formula  space group  functional  result
Al2Sr3Si2  Immm, #71  r2SCAN  magnetic moment 0.00 μB per atom
GaLa3  Pm-3m, #221  PBEsol  formation energy -0.29 eV per atom